Computed values

IrAsTe in P213 by PET-OMAD-S (machine-learned potential) -> longitudinal speed of sound in a polycrystal 4.766 km/s, transverse speed of sound in a polycrystal 2.722 km/s, elastic Debye temperature 333.5 K
Ag6BiSb in Pmm2 by DFT-PBEsol -> longitudinal speed of sound in a polycrystal 3.268 km/s, transverse speed of sound in a polycrystal 1.224 km/s, elastic Debye temperature 154.5 K
LiNi7 in Fm-3m by PET-OMat-S (machine-learned potential) -> longitudinal speed of sound in a polycrystal 5.917 km/s, transverse speed of sound in a polycrystal 3.233 km/s, elastic Debye temperature 487.2 K
Y2Sc2As3S in Cmmm by DFT-PBEsol -> longitudinal speed of sound in a polycrystal 5.714 km/s, transverse speed of sound in a polycrystal 3.399 km/s, elastic Debye temperature 404.3 K